* SiH2I2(ads) on clean Rh(111), coverage 1.01 per nm², reacted: split into SiH (on Rh), H (on Rh) and 2 × I (on Rh), 1 Si-H and 2 I-Si bonds opened: rev-vdW-DF2 (remark: the same calculation in r2SCAN+rVV10 missed its lab check) reactive chemisorption energy, gas-phase reference (negative = exothermic) -5.48 eV
* SiMe2Cl2 adsorbed on hydroxylated monoclinic ZrO2(-111), with 4.5 bridging OH per nm², coverage 0.75 per nm², reacted: split into SiC2H6Cl (on O) and Cl (on Zr), 1 Si-Cl bond opened: RPBE-D3//r2SCAN+rVV10 (remark: not checked against measurements; other products may be lower) reactive chemisorption energy, gas-phase reference (negative = exothermic) -1.81 eV
* SiMe3Cl adsorbed on bare rutile TiO2(110), coverage 0.87 per nm², reacted: split into SiC3H9 (on O) and Cl (on Ti), 1 Si-Cl bond opened: rev-vdW-DF2//r2SCAN+rVV10 (remark: not checked against measurements; depends on the slab's thickness; other products may be lower) reactive chemisorption energy, gas-phase reference (negative = exothermic) -1.50 eV
* HCHO adsorbate on the (101) surface of α-cristobalite SiO2 bearing 2.4 Me3SiO– and 2.4 OH groups per nm², coverage 0.61 per nm², reacted: C2H5O (with CH3 from the surface, on Si): rev-vdW-DF2//r2SCAN+rVV10 (remark: not checked against measurements; one of several forms of this termination; other products may be lower) reactive chemisorption energy, gas-phase reference (negative = exothermic) -2.24 eV
* RuO4/freestanding 1L-MoS2 with V_S in the top S plane at a concentration of 1 per 16 sites of that plane, coverage 0.72 per nm², reacted: split into RuO3 (unbound) and O (on Mo), 1 Ru-O bond opened: rev-vdW-DF2//r2SCAN+rVV10 (remark: not checked against measurements; other products may be lower) reactive chemisorption energy, gas-phase reference (negative = exothermic) -2.57 eV
* HBr on the wurtzite ZnO(10-10) facet, hydroxylated with 3.0 terminal and 3.0 bridging OH per nm² and carrying 3.0 H2O per nm², coverage 0.75 per nm², reacted: split into Br (unbound) and H (on O), 1 Br-H bond opened: rev-vdW-DF2//r2SCAN+rVV10 (remark: not checked against measurements) reactive chemisorption energy, gas-phase reference (negative = exothermic) -1.19 eV
* SiMeCl3 adsorbed on bare Ge(100), with buckled dimers (p(2×2)), coverage 0.78 per nm², reacted: split into SiCH3Cl2 (on Ge) and Cl (on Ge), 1 Si-Cl bond opened: r2SCAN+rVV10 (remark: this method missed its lab check; other products may be lower) reactive chemisorption energy, gas-phase reference (negative = exothermic) -1.68 eV
* HF(ads) on clean W(110), coverage 0.88 per nm², reacted: split into F (on W) and H (on W), 1 F-H bond opened: RPBE (remark: the same calculation in r2SCAN+rVV10 missed its lab check; other products may be lower) reactive chemisorption energy, gas-phase reference (negative = exothermic) -1.45 eV
* Si(100)-(2×1) with one F on each dimer atom, with adsorbed AlMe2Cl, coverage 0.85 per nm², reacted: split into AlCH3FCl (with F from the surface, on F) and CH3 (on Si), 1 Al-C bond opened: r2SCAN+rVV10 (remark: not checked against measurements; counts from the monomer, though the vapour can be largely dimers; other products may be lower) reactive chemisorption energy, gas-phase reference (negative = exothermic) -2.26 eV
* TaCl5 adsorbed on bare β-Ga2O3(010), coverage 0.73 per nm², reacted: split into TaCl4 (on Ga and O) and Cl (on Ga), 1 Ta-Cl bond opened: ωB97M-V//r2SCAN+rVV10 (remark: not checked against measurements; the surface is metastable, as it has a lower form; other products may be lower) reactive chemisorption energy, gas-phase reference (negative = exothermic) -5.32 eV
* hexafluorobutadiene adsorbed on bare RuAl(110), coverage 1.00 per nm², reacted: split into 3 × F (on Al and Ru) and C4F3 (on Al and Ru), 3 C-F bonds opened: rev-vdW-DF2 (remark: the same calculation in r2SCAN+rVV10 missed its lab check; other products may be lower) reactive chemisorption energy, gas-phase reference (negative = exothermic) -5.56 eV
* InMe3 adsorbed on bare Ru(0001), coverage 0.99 per nm², reacted: split into InCH3 (on Ru) and 2 × CH3 (on Ru), 2 In-C bonds opened: vdW-DF2 (remark: the same calculation in r2SCAN+rVV10 missed its lab check) reactive chemisorption energy, gas-phase reference (negative = exothermic) -2.23 eV